Computed values

optB88-vdW//rev-vdW-DF2 predicts that the reaction Ru(EtCp)(dmpd)* → Ru(EtCp)* + dmpd* on Ru(0001) precovered with 0.6 (EtCp) per nm² (1.59 nm² cell, dmpd: 2,4-dimethylpentadienyl) (remark: the same calculation in rev-vdW-DF2 missed its lab check on clean surfaces' barriers; only an estimate, as no saddle converged) has an activation barrier from the adsorbed reactant of 0.86 eV.

rev-vdW-DF2 gives the reaction SiH2I* → SiH2* + I* on Mo(110) (remark: this method missed its lab check; the saddle is mainly another motion than the bond's breaking) an activation barrier from the adsorbed reactant of 0.32 eV.